Computed values

Crystal; Functional; Remark; Result; measured
Be on ZnTe(110); r2SCAN with HSE06 band edges; "this method failed a lab check: a barrier's change between two contacts on one III–V crystal; this method failed a lab check: a barrier's change between two nitrides or other such compounds on Si or Ge"; "Schottky barrier to the conduction band 0.738 eV; Schottky barrier to the valence band 1.22 eV"; -
GaN–a-Hf0.8Al0.2O1.9 interface; r2SCAN with hybrid band edges; "a learned potential made the glass; this method failed a lab check: barrier for electrons"; electron injection barrier 2.22 eV; -
GaN–a-Al0.8P0.2O1.7 interface; r2SCAN with hybrid band edges; "a learned potential made the glass; this method failed a lab check: barrier for electrons"; electron injection barrier 3.42 eV; -
hexagonal YSi2(10-11)/tetragonal MgAs4(100) interface; r2SCAN+rVV10 with HSE06 band edges; this method failed a lab check: a barrier's change between two metals on one substrate; "Schottky barrier to the conduction band 0.989 eV; Schottky barrier to the valence band 0.414 eV"; -
orthorhombic ScGe(010)/trigonal CuScS2(11-20) interface; r2SCAN+rVV10 with HSE06 band edges; this method failed a lab check: a barrier's change between two metals on one substrate; "Schottky barrier to the conduction band 0.468 eV; Schottky barrier to the valence band 1.38 eV"; -
body-centered cubic Nb(110)/orthorhombic LaLuO3(100) interface; r2SCAN+rVV10 with HSE06 band edges; this method failed a lab check: a barrier's change between two metals on one substrate; "Schottky barrier to the conduction band 2.00 eV; Schottky barrier to the valence band 4.56 eV"; -
Al/BeTe(001) Schottky contact; r2SCAN with HSE06 band edges; "this method failed a lab check: a barrier's change between two contacts on one III–V crystal; this method failed a lab check: a barrier's change between two nitrides or other such compounds on Si or Ge"; "Schottky barrier to the conduction band 1.41 eV; Schottky barrier to the valence band 1.00 eV"; -
rock-salt NbN(100)/B1 MgO(100) interface, coincidence cell 2; r2SCAN+rVV10 with HSE06 band edges; this method failed a lab check: a barrier's change between two metals on one substrate; "Schottky barrier to the conduction band 2.01 eV; Schottky barrier to the valence band 4.68 eV"; -
face-centered cubic Al(100)/tetragonal BiOBr(001) interface; r2SCAN+rVV10 with HSE06 band edges; this method failed a lab check: a barrier's change between two metals on one substrate; "Schottky barrier to the conduction band -0.312 eV; Schottky barrier to the valence band 3.11 eV"; -
Fm-3m Au(111) on Pm-3m Sr3BiN(100), fit 3; r2SCAN+rVV10 with HSE06 band edges; this method failed a lab check: a barrier's change between two metals on one substrate; Schottky barrier to the conduction band 0.763 eV; -
GaN–a-Al0.9B0.1O0.91N0.39 interface; r2SCAN with hybrid band edges; "a learned potential made the glass; this method failed a lab check: barrier for electrons"; electron injection barrier 2.19 eV; -
Fe/InAlAs2(110) Schottky contact; r2SCAN with HSE06 band edges; "this method failed a lab check: a barrier's change between two contacts on one III–V crystal; this method failed a lab check: a barrier's change between two nitrides or other such compounds on Si or Ge"; "Schottky barrier to the conduction band 0.386 eV; Schottky barrier to the valence band 0.974 eV"; -
Pnma Cr3C(010) on F-43m AlAs(110); r2SCAN+rVV10 with HSE06 band edges; this method failed a lab check: a barrier's change between two metals on one substrate; "Schottky barrier to the conduction band 0.687 eV; Schottky barrier to the valence band 1.29 eV"; -
CaSi2/Ge(111) Schottky contact; r2SCAN with HSE06 band edges; -; "Schottky barrier to the conduction band 0.558 eV; Schottky barrier to the valence band 0.0945 eV"; -
Fm-3m Pt(100) on Fd-3m C(100); r2SCAN+rVV10 with HSE06 band edges; this method failed a lab check: a barrier's change between two metals on one substrate; "Schottky barrier to the conduction band 4.39 eV; Schottky barrier to the valence band 0.910 eV"; Pt on C (diamond): Schottky barrier for holes = 2 eV (film, boron-doped, oxidised surface)
face-centered cubic Al(111)/tetragonal Na2HgO2(001) interface; r2SCAN+rVV10 with HSE06 band edges; this method failed a lab check: a barrier's change between two metals on one substrate; "Schottky barrier to the conduction band 0.867 eV; Schottky barrier to the valence band 1.92 eV"; -